First-principles data

## interstitial O in amorphous In-Ga-Zn-O with an In:Ga:Zn atomic ratio of 2:1:1, at a site where it rests at charge 0 as a peroxide ion, with O bonded to Zn at 2.06 Å, In at 2.18 Å, In at 2.40 Å, and O bonded to In at 2.16 Å, In at 2.19 Å, Zn at 2.28 Å, Fermi level at the conduction band minimum, against ½O2
HISS results
remark: a learned potential made the glass; not checked against measurements, and a related check on crystals missed; one site in one model
formation energy (charge 0): 0.89 eV
formation energy (charge -2): -1.53 eV